{"formula": "bare TiN(100) surface", "case": "surface Ti atom (bonded to 5 N, and to Si of the adsorbate; 0.1 Å below the adsorbate-free surface's top heavy atom) beside reacted SiHCl3 (split into Cl2HSi (on Ti) and Cl (on Ti)), areal coverage of 0.86 per square nanometer", "xc": "PBEsol ΔSCF on r²SCAN+rVV10 geometries", "remark": "its lab check passed, but had no case like this; other products may be lower", "Ti 2p3/2 core-level shift with respect to the substrate line [eV]": -0.04}
{"formula": "pristine (001) facet of C54-type TiSi2", "case": "surface Ti atom (bonded to 6 Si, and to O and C of the adsorbate; 0.1 Å above the adsorbate-free surface's top heavy atom) beside intact adsorbed CO, areal coverage of 0.64 per square nanometer", "xc": "RPBE ΔSCF on r²SCAN+rVV10 geometries", "remark": "its lab check passed, but had no case like this; the thin slab distorts; the surface is metastable, as it has a lower form", "Ti 2p3/2 core-level shift with respect to the substrate line [eV]": 0.69}